DFT results

When phosphorus interfacial diffusion at the coincidence-lattice interface of Rh(111) against Al-terminated Al₂O₃(0001) in its α phase (3:1 surface unit cells, twist angle 30°, in-plane strain in Al₂O₃ of -2.2% and -2.2%) is calculated with RPBE (remark: the same calculation in r2SCAN missed its lab check; an idealized interface; the cell's two interfaces act on each other across the thin layer), the relative energy of substitutional P, referenced to the most stable P state there is 0.00 eV, the energy of the P–vacancy complex on Rh sites above the most stable P configuration there is 0.53 eV and the ΔE of the P interstitial or interstitialcy vs. the most stable P configuration there is 0.94 eV.